Crystal & Space group & System & Functional & Remark & Result \\
\hline
trigonal VMo₃S₂Se₆ & P3m1, No. 156 & - & rVV10 & - & bulk elastic modulus 50 GPa \\
tetragonal copper zinc tin sulfide Cu₂ZnSnS₄ & I-42m, No. 121 & - & HSE & - & theoretical min. direct gap 1.263 eV \\
trigonal In₃Al₃Sb₂As₄ & P3m1, No. 156 & - & r²SCAN & - & minimum optical phonon frequency ω_min at the Γ point (imaginary modes negative) 30.79 1/cm \\
tetragonal potassium sodium vanadium oxide KNa₂VO₄ & I-42m, No. 121 & P = 7.5 GPa & vdW-DF3-opt2 & - & minimum optical phonon frequency ω_min at the Γ point (imaginary modes negative) 142.9 1/cm \\
WC-type MoP & - & -1.5% biaxial strain parallel to (11-20) & mTASK & - & DOS within ~0.2 eV of E_F 0.348 states/eV per atom; ⟨v_F⟩ 6.832 10⁵ m/s \\
NiWO4 & P2/c & -2% biaxial strain in the (001) plane & HSE & not the ground state & magnetization M 0.33 μ_B/atom \\
orthorhombic GaAlBSb₃ & Imm2, No. 44 & - & MACE-MPA-0 (machine-learned potential) & - & bulk elastic modulus 61 GPa \\
hexagonal titanium selenide Ti₂Se & P6₃/mmc, No. 194 & in the unit cell of Ti₂Te & r²SCAN & - & DOS within ~0.2 eV of E_F 0.854 states/eV per atom \\
tetragonal Mg-Cu-Ga compound Mg₄CuGa & I422, No. 97 & +3% biaxial strain parallel to (100) & HSE03 & - & theoretical band-gap energy 0.00 eV \\
monoclinic Pb₆SSe₅ & C2/m, No. 12 & +1% biaxial strain parallel to (100) & GFN1-xTB (tight binding) & - & strain energy per atom 1.088 meV per atom; avg. in-plane stress (+ = tension) 0.750 GPa \\
tetragonal Sc-Rh-Au compound ScRhAu₂ & I4/mmm, No. 139 & - & r²SCAN & - & ρ 13.52 g/cm^3; mean distance to the closest neighbouring atom 2.772 Å; unit-cell parameter a 3.920 Å; cell length c 8.662 Å; avg. NN distance at the Au site (12 neighbors) 2.871 Å \\
monoclinic palladium germanide Pd₅Ge & C2/m, No. 12 & - & r²SCAN & - & avg. NN distance at the Pd site (12 neighbors) 2.810 Å \\
orthorhombic In₂BN₂P & Imm2, No. 44 & - & HSE & - & theoretical min. direct gap 0.803 eV \\
VIr2Rh & P4/mmm & -1% biaxial strain in the (110) plane & HSE & - & atomic volume 13.3 Å³ per atom \\
rhombohedral cadmium mercury zinc sulfide Cd₃Hg₂Zn₂S₇ & R3m, No. 160 & - & r²SCAN & - & isotropic average of the lattice thermal conductivity tensor at room temperature 1.399 W m⁻¹ K⁻¹; lattice thermal conductivity perpendicular to the c axis at room temperature 1.652 W m⁻¹ K⁻¹; lattice thermal conductivity in the c direction at room temperature 0.892 W m⁻¹ K⁻¹; average κ_L at room temperature (isotopically pure) 1.415 W m⁻¹ K⁻¹ \\
cubic Hf-Zr-Mo-Rh compound HfZrMoRh & F-43m, No. 216 & - & LDA & - & DOS within ~0.2 eV of E_F 0.782 states/eV per atom; ⟨v_F⟩ 3.999 10⁵ m/s \\
CoPtF6 & R-3 & -0.8% biaxial strain in the (10-10) plane & HSE & doubtful: two programs disagree under PBEsol & theoretical band-gap energy 3.70 eV \\
orthorhombic Nb-Ta-W compound NbTa₂W₃ & Amm2, No. 38 & - & PET-MAD-S 1.6 (machine-learned potential) & - & atomic volume 16.9 Å³ per atom \\
CsZn2BO3Cl2 & R32 & - & GGA-PBEsol & - & formation energy -1.88 eV per atom \\
Ta2Zr3 & Fmmm & on the lattice of Ta2Nb3 & HSE & - & DOS within ~0.2 eV of E_F 1.172 states/eV per atom \\
cubic Mg-Pd-Cu-Ga compound MgPdCuGa & F-43m, No. 216 & - & GGA-PBEsol & - & single-crystal elastic constant C44 67.71 GPa; Voigt-Reuss-Hill Poisson ratio ν_VRH 0.369 \\
CsMgAgO2 & Cmme & - & GGA-PBEsol & - & electron band mass 0.80 m_0 \\
NiAs-type TiAs & - & P = 2 GPa & PET-OMAD-S (machine-learned potential) & doubtful: it relaxed to a cell whose proportions differ from the given one's by over 8% & atomic volume 16.8 Å³ per atom \\
BN & F-43m & +3.6% uniaxial strain along [001], other dimensions held & GGA-PBEsol & - & strain energy per atom 17.34 meV per atom; uniaxial stress (+ tensile, − compressive) 27.52 GPa \\